beta-Mn-type Pd₃Ag₂S, (100) slab | DFT-r2SCAN | r2SCAN molecular adsorption energy of H₂ -0.61 eV
LaNi₂AsN (No. 63), (112) slab | DFT-r2SCAN | r2SCAN molecular adsorption energy of H₂ -0.10 eV